First-principles data

According to hybrid DFT (HSE06), Sr₃CaN₂F₂ (R3̄m) (remark: doubtful: the cell and its end members may not have kept one structure) has an energy of mixing ΔE_mix (reference states: Sr₂NF and Ca₂NF, both in space group Fd3̄m) of 14.76 meV per atom.